DFT results

formula & space group & theory & heat of formation [eV per atom] \\
\hline
orthorhombic AuPd6Mg5 & Immm, orthorhombic & r2SCAN & -0.67 \\